First-principles data

hybrid DFT (HSE06) predicts that a V<sub>Se</sub><sup>0</sup> center (site 6 of 6) in a sheet of ordered Hf<sub>0.75</sub>Zr<sub>0.25</sub>S<sub>0.5</sub>Se<sub>1.5</sub> (36-atom simulation cell) has an IP of 4.71 eV.
hybrid DFT (HSE06) gives the (101) surface of t-hafnium dioxide (film 5.8 angstroms in thickness) an IP of 7.56 eV.
BEEF-vdW predicts that the (001) surface of CaSe<sub>2</sub>O<sub>5</sub> (calcium diselenite) [C2/c] (film 8.0 angstroms in thickness) has an IP of 6.68 eV.
DFT (r2SCAN) predicts that a film with its surfaces parallel to the (11-20) planes of Zn<sub>2</sub>MgP<sub>2</sub> (about 8 Å thick, orientation given in the ordered crystal's axes, with cadmium in place of the outermost zinc) has an IP of 4.47 eV.
v2-sregTM predicts that the (010) surface of CuMoO4-III [P-1] (14.5 Å film) (remark: not the ground state) has an IP of 6.84 eV.
DFT-LDA predicts that the (11-20) surface of ScInAl2N4 [P3m1] (5.0 Å film) has an IP of 4.87 eV.
hybrid DFT (HSE06) predicts that the (100) surface of γ-tellurium dioxide (film 6.4 angstroms in thickness) has an IP of 7.24 eV.
DFT (PBEsol) gives the (100) surface of Cs<sub>2</sub>GeCl<sub>5</sub>Br [I4mm] (film 11.0 angstroms in thickness) an IP of 6.72 eV.